Formula	Space group	System	Theory	DOS near EF (about ±0.2 eV) [states/eV per atom]	Fermi velocity averaged over the Fermi surface [10⁵ m/s]
NiSc2Zn	#38	on the lattice of Y2NiZn	PBEsol	1.053	2.433